Computed values

monoclinic ordered Mg0.5Zn0.25Cd0.25S0.25Se0.75 [Cm], superlattice, 1/1 stacking / PET-OMAD-S (machine-learned potential) / formation energy: -0.95 eV per atom
MgZnC2N4 [R-3m], 2 + 2 superlattice / DFT-HSE06 / electron effective mass: 1.05 mₑ
VNiSi [P63/mmc] / DFT (LDA) (remark: doubtful: it includes the strain energy of another functional's geometry) / formation energy: -0.55 eV per atom
chalcopyrite CuBSe2 / B3LYP / E_onset (α = 10 μm⁻¹): 3.882 eV / reflectivity R(λ = 589 nm): 23.47 % / optical constant n at 589 nm: 2.879 / Im(ñ) at 589 nm: 0.000 / optical constant n at 193 nm: 2.066 / Im(ñ) at 193 nm: 1.735
orthorhombic BaSrMgZnN [Pmmm], superlattice, 1/1 stacking / DFT-PBEsol / formation energy: -0.31 eV per atom
orthorhombic CoAgPtNiAl4 [Pmm2], superlattice, 2/2 stacking / MACE-MPA-0 (machine-learned potential) / K_0: 158 GPa
orthorhombic ordered CoZnSn0.5Ge0.5 [Amm2], superlattice, 1/1 stacking / DFT-PBEsol / volume: 15.4 Å^3/atom
tetragonal ordered Sr0.5Ca0.5Mg2InO [P4/mmm], superlattice, 1/1 stacking / WC / electronic density of states near the Fermi level (within about 0.4 eV): 0.343 states/eV per atom